crystal  space group  case  theory  result  experiment
BaB6  Pm-3m  -  r²SCAN  mass per unit volume 4.30 g/cm3; energy relative to competing phases -484 meV/atom; DOS at the Fermi level 0.02 per eV per atom  density 4.25 g/cm³ (X-ray density)
HoTiSi  P4/nmm  -  r²SCAN  cell volume per atom 20 A^3/atom  -
Ba3Hf2O7  I4/mmm  -  r2SCANh  net spin moment 0.0 Bohr magnetons per atom  -
Sr4MnAs4  P4_2/nmc  -  r2SCAN, with independent particles  extinction coefficient κ of the film at a wavelength of 365 nm 1.30; film refractive index at 365 nm 2.62  -
Tm3Ni3Al  Cmcm  -  r²SCAN  hyperbolic window width ΔE 0.00 eV; C* value in CIELAB colour space 2; CIELAB lightness 78; a* 1; CIELAB yellow-blue coordinate b* 2; minimum plasma energy over polarizations 2.62 eV  -
orthorhombic antiperovskite Ba3SiO  -  -  r²SCAN  net spin moment 0.0 Bohr magnetons per atom  -
CaZn2Ge2  I4/mmm  -  r²SCAN  mass per unit volume 5.47 g/cm3; energy relative to competing phases 23 meV/atom; cohesive energy of the solid 2.93 eV atom⁻¹; DOS at the Fermi level 0.21 per eV per atom  -
Pd32Ga3Te9  R3  -  r²SCAN  cell volume per atom 17 A^3/atom  -
ordered chalcopyrite ZnSnP2  -  -  r²SCAN  calculated Kane energy at the minimum direct band gap 12.60 eV  -
CdInAlTe4  I-4  temperature: 900, bands: hse06, doping: 19  Boltzmann transport with scattering in proportion to the density of states (r2SCAN's bands fitted to HSE06's, with spin-orbit coupling)  Seebeck coefficient at 900 K and an electron concentration of 10¹⁹ cm⁻³ (scattering rate proportional to the DOS) -329 μV/K; Seebeck coefficient at 900 K and a hole concentration of 10¹⁹ cm⁻³ (scattering rate proportional to the DOS) 358 μV/K  -
CaNb2O6  Pbcn  -  Boltzmann equation in the hybrid HSE06  wave-like tunneling fraction of κ_L at 300 K from the Boltzmann transport equation with HSE06 15.31 %; κ_L,max/κ_L,min at 300 K (HSE06, BTE) 1.95; HSE06 lattice thermal conductivity along the least conductive direction at 300 K 2.86 W m⁻¹ K⁻¹; mode-averaged relative phonon linewidth ⟨Γ/ω⟩ (HSE06 + BTE, 300 K) 2.13 %; average lattice thermal conductivity at 300 K from the Boltzmann transport equation (HSE06) 3.79 W m⁻¹ K⁻¹  -
Ag2CdZn3Ga2S8  P1  -  r²SCAN  r2SCAN-calculated ε_inf 5.75  -